First-principles data

DFT (PBEsol) gives Mg2SnGe2O8 (C2/m) a me* of 0.31 mₑ.
LAK predicts that HfSnS4 (Imma) has a me* of 0.28 mₑ.
GAM predicts that Zr3Ni4As2Sb2 (I-42m) has a me* of 0.40 mₑ.
r2SCAN+D3(BJ) gives Al4InGaSe6 (Cm) (remark: doubtful) a me* of 0.46 mₑ.
SG4 predicts that Bi2MoO6 (C2/m) (remark: doubtful) has a me* of 5.50 mₑ.
DFT (PBEsol) predicts that SnGe4Se4Te (R3m) (remark: doubtful: the gap is so narrow that the bands may be inverted) has a me* of 0.12 mₑ.
DFT (PBEsol) gives Pb8SeSTe6 (P-1) (remark: doubtful) a me* of 0.12 mₑ.
DFT (PBEsol) gives Ba3SrMg2S4Br4 (Amm2) a me* of 0.70 mₑ.